Crystal, Space group, System, Method, Result
UAm₆O₁₂, "R3̄, No. 148", -, r2SCAN, shear modulus 60.8 GPa; modulus of elasticity in tension 160 GPa; Poisson's ratio 0.32; mass density 10.9 g/cm3; bulk modulus under hydrostatic loading 148 GPa; universal anisotropy index A^U 0.09
K₂NaIn₃Cl₆, "C2/m, No. 12", -, r2SCAN+rVV10 shifted to the HSE06 gap, principal refractive index at 589 nm (axis inclined 19° to c) 1.99; index of refraction for b-polarized light (589 nm) 2.05; principal refractive index at 589 nm (36° from a) 2.08
TaMnCoIr, "Pmmm, No. 47", -, r2SCAN, net magnetic moment μ 1.44 μ_B/atom
CaNi2Zn9, I41/amd, -, r2SCAN, real relative permittivity (n² − k²) at 633 nm -9.8; imaginary part of the dielectric function at 633 nm 21
LaGe₅, "Immm, No. 71", -, r2SCAN, N(EF) 0.43 per eV per atom
EuCuScS₃, "P2₁/m, No. 11", -, r2SCAN, net magnetic moment μ 0.00 μ_B/atom
NiTi₃Sn₂(PO₄)₆, "R3, No. 146", Sn-119 Moessbauer spectrometry, r2SCAN, mean IS (vs. CaSnO₃ or SnO₂) 3.74 mm/s
Zr₃Rh₂PdZn₂Al, "Amm2, No. 38", -, r2SCAN, ⟨q_Bader⟩(Zr) 1.60 e; ⟨q_Bader⟩(Rh) -1.98 e; ⟨q_Bader⟩(Pd) -1.73 e; ⟨q_Bader⟩(Zn) -0.19 e; ⟨q_Bader⟩(Al) 1.28 e
Sb(SO₄)F₃, "P2₁2₁2₁, No. 19", -, r2SCAN + spin-orbit coupling, VB spin splitting 0.00 meV; SOC-induced conduction-band spin splitting 0.00 meV
CaEu2ReO6, P21/c, -, r2SCAN, Ca 3d partial density of states at the Fermi level per eV per Ca atom 0.041; Eu 5d partial density of states at the Fermi level per eV per Eu atom 0.069; Eu 4f partial density of states at the Fermi level per eV per Eu atom 1.79; Re 5d partial density of states at the Fermi level per eV per Re atom 1.25; O 2p partial density of states at the Fermi level per eV per O atom 0.15
Ca2IrAg, P4/mmm, -, r2SCAN, bare conduction-electron plasma energy Ep 4.54 eV; first (lowest) plasmon energy 11.08 eV; LSPR quality factor −ε′/ε″ (λ = 633 nm) 1.2; solar absorptance of an opaque sample 32 %; visible transmittance T_vis at a film thickness of 10 nm 39 %; hyperbolic bandwidth 0.00 eV
diiron silicide, "P6̄2m, No. 189", -, r2SCAN, "relative change in magnetic moment per unit volumetric strain, (dM/M)/(dV/V) 0.55; bulk modulus under hydrostatic loading 190 GPa"